Computed values

compound & symmetry & case & functional & remark & mean radial shift ⟨Δr⟩ of the defect's first neighbours (negative if inward) [Å] & largest host-atom relaxation distance [Å] \\
\hline
SnGe$_{2}$Si$_{13}$ & Cm, monoclinic & neutral silicon-on-germanium antisite (next to 1 Ge, 2 Si and 1 Sn), 32 atoms per supercell & DFT-PBEsol & - & -0.033 & 0.042 \\
Pt$_{9}$MnLa$_{2}$ & P4/mmm, tetragonal & neutral manganese-on-platinum antisite (site 1 of 4), 24 atoms per supercell & DFT-PBEsol & - & -0.031 & 0.050 \\
FeRhPdZn & F-43m & neutral Zn vacancy, 32-atom cell & DFT-r2SCAN & - & -0.054 & 0.061 \\
MgSc2HfN4 & P2/m & neutral Sc vacancy (site 2 of 2), 32-atom cell & DFT-r2SCAN & - & 0.117 & 0.135 \\
InGa4Al3Se8 & P3m1 & neutral In-on-Ga antisite (site 1 of 4), 64-atom cell & HSE06+D3 & - & 0.127 & 0.174 \\
Ga$_{4}$PAs$_{2}$Sb & Amm2, orthorhombic & neutral vacancy on the antimony sublattice, 32 atoms per supercell & DFT-r2SCAN & - & -0.291 & 0.671 \\
Hf2ZrNbN4 & Pmm2 & neutral N vacancy (site 4 of 4), 32-atom cell & DFT-r2SCAN & - & 0.005 & 0.030 \\
NbZr$_{6}$C$_{7}$ & R$\bar{3}$m, rhombohedral & neutral vacancy on the zirconium sublattice (site 1 of 3), 42 atoms per supercell & DFT-r2SCAN & doubtful: the cell's symmetry or starting geometry may have kept it from a lower structure & 0.140 & 0.144 \\
AlZnCo$_{2}$Ir$_{2}$Ti$_{2}$ & P$\bar{4}$m2, tetragonal & neutral zinc-on-aluminum antisite, 32 atoms per supercell & DFT-r2SCAN & - & 0.022 & 0.032 \\
Au$_{5}$Ba$_{4}$Ge$_{3}$ & Cm, monoclinic & neutral vacancy on the germanium sublattice (next to 3 Au and 1 Ge), 36 atoms per supercell & DFT-r2SCAN & - & 0.483 & 0.911 \\
Al$_{2}$Ga$_{3}$Y & P$\bar{3}$m1, trigonal & neutral vacancy on the yttrium sublattice, 36 atoms per supercell & DFT-r2SCAN & - & -0.120 & 0.256 \\
In$_{6}$SrBa$_{4}$ & P$\bar{6}$m2, hexagonal & neutral vacancy on the indium sublattice (10-fold site), 33 atoms per supercell & DFT-r2SCAN & - & -0.004 & 0.152 \\
In$_{2}$IrO$_{6}$ & Pnnm, orthorhombic & neutral vacancy on the indium sublattice, 36 atoms per supercell & DFT-r2SCAN & - & 0.159 & 0.333 \\
Zn$_{3}$Sc$_{2}$O$_{6}$ & R3m, rhombohedral & neutral vacancy on the zinc sublattice (site 2 of 3), 44 atoms per supercell & DFT-r2SCAN & - & 0.217 & 0.260 \\
Ti5Fe4Ga & P4/mmm & neutral Ga vacancy, 40-atom cell & DFT-PBEsol & - & -0.060 & 0.099 \\
Ge2 Ta1 V2 Zr1 & P4mm & neutral tantalum-on-vanadium antisite defect, periodic cell with 24 atoms & DFT-r2SCAN & - & 0.055 & 0.064 \\